First-principles data

Task: estimate the r2SCAN-L result for the (100) surface of Na2PtSe2 (Cmc21) (3.7 Å film).
Answer: electron affinity χ 2.96 eV

Task: estimate the r2SCAN+rVV10 result for a 2D slab of monoclinic HfPt2S3Se3 (Cm) (2L) (remark: doubtful).
Answer: electron affinity χ 5.07 eV

Q: What does r2SCAN+D3(BJ)-ATM give for the (100) face of tetragonal HfGeO4 (I41/amd) (slab thickness = 10.0 Å)?
A: The electron affinity χ is 3.57 eV.

Task: estimate the HSE06+D3(BJ) result for a 2D slab of monoclinic Zr4S5SeTe2 (Pm) (1 layer thick) (remark: doubtful: this k-mesh is coarse for a metal).
Answer: electron affinity χ 4.92 eV

Q: What does r2SCAN+SOC give for the (100) surface of Sn2HgS3 (I4/mmm) (7.9 Å film)?
A: The electron affinity χ is 3.54 eV.

Q: What does r2SCAN+D3(BJ)-ATM give for the (010) face of orthorhombic YAlN2 (Pna21) (slab thickness = 10.5 Å)?
A: The electron affinity χ is 1.53 eV.

Task: estimate the r²SCAN result for a F atom occupying a Cl lattice site in a sheet of ZrSe2Cl2 (x_F = 25%) (remark: doubtful).
Answer: electron affinity χ 4.25 eV

Q: What does HSE03 give for a 2D slab of monoclinic SnI2 (C2/m) (2L)?
A: The electron affinity χ is 3.73 eV.